| Crystal | Space group | System | Functional | Remark | Result |
|---|---|---|---|---|---|
| C8H8N4O2 | P21/c | at 2 GPa | HSE06+D3 | - | d_max from H to its first coordination shell 1.092 Å; volume change -9.099 % |
| C₄H₄I₂CdN₂ | C2/c, No. 15 | - | rVV10 | - | crystal density 3.525 g/cc; mean nearest-neighbour distance 1.527 Å; length of lattice vector a 11.22 Å; unit-cell parameter b 13.39 Å; lattice parameter c 7.632 Å; angle β between the conventional lattice vectors a and c 132.8 degrees |
| BiInSe₃ | R3m, No. 160 | - | SCAN+rVV10 | - | volume 27.2 Å³/atom |
| Sr₂In₆Si | P3̄m1, No. 164 | - | WC | - | N(E) within ~0.2 eV of E_F 0.472 states/eV per atom |
| VCrGaC | P-3m1 | - | DFT-PBEsol | - | volume 11.1 Å³/atom |
| Mg₅PdIn₂ | I4/mmm, No. 139 | +1% biaxial (001) strain at constant perpendicular cell length | hybrid DFT (HSE06) | doubtful | N(E) within ~0.2 eV of E_F 0.363 states/eV per atom |
| RhCo | R-3m | - | DFT-PBEsol | - | N(E) within ~0.2 eV of E_F 1.548 states/eV per atom; average Fermi velocity 3.534 10⁵ m/s; spin polarization ratio near the Fermi energy -15.93 %; maximum local spin moment 1.724 μ_B; energy difference ΔE with respect to the C2/m phase 13.71 meV/atom |
| C₇H₅Cl₂NO₂ | P1̄, No. 2 | - | r2SCAN+D3(BJ) | - | calculated bandgap energy 2.82 eV |